Mo substituting for Ni at the Σ5 (310)[001] symmetric tilt grain boundary in CsCl-type NiAl, substituting on the most compressed Ni site, one solute atom per 0.78 nm² / r2SCAN meta-GGA (remark: not checked against measurements) / solute segregation energy, referenced to a substitutional site in bulk NiAl (negative values favour segregation): -0.06 eV